Sn3SiGe4 (P-43m, #215), aluminum on the tin site, 1-in-12 replacement / r2SCAN (remark: doubtful) / density of states N(E) averaged over approximately EF ± 0.4 eV: 0.120 states/eV per atom
MoWS3Se (P3m1), neutral Se vacancy (next to 3 W), 36-atom cell / PBE+D3(BJ) / average nearest-neighbor outward relaxation at the defect site: -0.060 angstrom / maximum host-atom displacement: 0.069 angstrom
epsilon-tantalum mononitride (P-62m, #189) / PBE / unit-cell parameter a: 5.223 angstrom / unit-cell edge length c: 2.922 angstrom / volumetric mass density: 14.06 g/cm³ / mean nearest-neighbour distance: 2.091 angstrom / minimum distance between any two atoms: 2.050 angstrom [lab value: a = 5.191, c = 2.906 Å (ε, hexagonal), density = 13800 kg/m³ (ε, hexagonal)]
HfSi4C5 (I-4, #82), (100) surface, 10.6 Å slab / MS2 / E_vac − E_VBM: 5.07 eV